Simulation summary

bimolecular gas-phase insertion step GeH₂ + SiCl₄ → GeH₂ClSiCl₃ by ωB97M-V//ωB97X-D3(BJ) (remark: this method missed its lab check on activation energies) → Δ‡H at 298 K (singlet PES, referenced to separated reactants) 12.1 kJ/mol
gas-phase formation of Hf(OH)₂I₂ and HI from Hf(OH)I₃ and H₂O by protonolysis by CCSD(T)//ωB97X-D3(BJ) (remark: the same calculation in ωB97M-V missed its lab check on activation energies; its basis overbinds saddles with such heavy atoms, so the barrier is probably too low) → Δ‡H at 298 K (singlet PES, referenced to separated reactants) 21.7 kJ/mol
gas-phase protolysis Co(Me-amd)2 + N2H4 → Co(Me-amd)(NH2NH) + HMe-amd, HMe-amd: N,N'-dimethylacetamidine, Me-amd: N,N'-dimethylacetamidinate by r2SCAN-D4//ωB97X-D3(BJ) (remark: the same calculation in ωB97M-V missed its lab check on activation energies; the saddle lies below the separated products) → ΔH‡(298 K) from separated reactants on the quartet surface -47.9 kJ/mol
gas-phase formation of ZrBrF₃ and HF from ZrF₄ and HBr by protonolysis by ωB97M-V//ωB97X-D3(BJ) (remark: this method missed its lab check on activation energies; the saddle lies below the separated products) → Δ‡H at 298 K (singlet PES, referenced to separated reactants) 16.6 kJ/mol
gas-phase formation of SiF₃N(CH₃)₂ and H₂ from SiHF₂N(CH₃)₂ and HF by protonolysis by CCSD(T)//ωB97X-D3(BJ) (remark: the same calculation in ωB97M-V missed its lab check on activation energies) → Δ‡H at 298 K (singlet PES, referenced to separated reactants) 113.4 kJ/mol
the gas-phase protolysis TaCl5 + CH3C(O)OH → Ta(CH3C(O)O)Cl4 + HCl by PW6B95-D3(BJ)//ωB97X-D3(BJ) (remark: the same calculation in ωB97M-V missed its lab check on activation energies; part of the path wasn't followed, so the barrier may be higher) → Δ‡H at 298 K (singlet PES, referenced to separated reactants) -5.1 kJ/mol
the gas-phase ligand exchange Al(C2H5)2Cl + Zn(C2H5)2 → Al(C2H5)3 + Zn(C2H5)Cl by r2SCAN-D4//ωB97X-D3(BJ) (remark: not checked against measurements; the saddle lies below the separated products) → Δ‡H at 298 K (singlet PES, referenced to separated reactants) -14.8 kJ/mol
gas-phase formation of SiHI₂OC(CH₃)(O) and H₂ from SiH₂I₂ and CH₃C(O)OH by protonolysis by ωB97M-V//ωB97X-D3(BJ) (remark: this method missed its lab check on activation energies) → Δ‡H at 298 K (singlet PES, referenced to separated reactants) 75.5 kJ/mol
gas-phase reaction SiH2(NEt2)2 + HF → SiH2F(NEt2) + HNEt2 by PBE0-D3(BJ) (remark: not checked against measurements; the reactants first form a complex; the barrier from the reactants' complex may be much higher) → single-step enthalpy of the transition state relative to separated reactants at 298 K -2.6 kJ/mol
the gas-phase oxidative addition CoCl2 + CH3CH2I → Co(C2H5)Cl2I by r2SCAN-D4//ωB97X-D3(BJ) (remark: the same calculation in ωB97M-V missed its lab check on activation energies; backside and radical paths weren't searched) → enthalpy of activation at 298 K (doublet pathway, from separated reactants) 68.8 kJ/mol
gas-phase formation of Si(CH₃)₃(OCH₃) and CH₄ from Si(CH₃)₄ and CH₃OH by protonolysis by ωB97M-V//ωB97X-D3(BJ) (remark: this method missed its lab check on activation energies) → Δ‡H at 298 K (singlet PES, referenced to separated reactants) 185.0 kJ/mol
Co(tmeda)Cl₂ + NH₂ → Co(CH₃N(CH₃)CH₂CHN(CH₃)CH₃)Cl₂ + NH₃ (gas-phase abstraction), tmeda: tetramethylethylenediamine by ωB97M-V//ωB97X-D3(BJ) (remark: this method missed its lab check on activation energies; spin-contaminated) → activation enthalpy at 298 K relative to the separated reactants on the triplet surface 2.8 kJ/mol
the gas-phase oxidative addition Rh(acac) + HBr → RhH(acac)Br, acac: acetylacetonate by PBE0-D3(BJ)//ωB97X-D3(BJ) (remark: the same calculation in ωB97M-V missed its lab check on activation energies; a ground state's spin is unsure) → activation enthalpy at 298 K relative to the separated reactants on the triplet surface -38.1 kJ/mol
vapor-phase ligand metathesis of MoH(O)₂I with SiH₄ giving MoH₂(O)₂ and SiH₃I by CCSD(T)//ωB97X-D3(BJ) (remark: not checked against measurements; the saddle lies below the separated products; its basis overbinds saddles with such heavy atoms, so the barrier is probably too low) → Δ‡H at 298 K (singlet PES, referenced to separated reactants) 80.9 kJ/mol
bimolecular oxidative-addition reaction between IrCl₃(g) and N₂H₄(g) producing Ir(NH₂)₂Cl₃(g) by r2SCAN-D4//ωB97X-D3(BJ) (remark: the same calculation in ωB97M-V missed its lab check on activation energies; strong spin-orbit coupling is left out) → activation enthalpy at 298 K relative to the separated reactants on the triplet surface -69.3 kJ/mol
gas-phase formation of Rh(CH₃O)₃ and HCl from Rh(CH₃O)₂Cl and CH₃OH by protonolysis by CCSD(T)//ωB97X-D3(BJ) (remark: the same calculation in ωB97M-V missed its lab check on activation energies; the saddle lies below the separated products; its basis overbinds saddles with such heavy atoms, so the barrier is probably too low) → Δ‡H at 298 K (singlet PES, referenced to separated reactants) 45.9 kJ/mol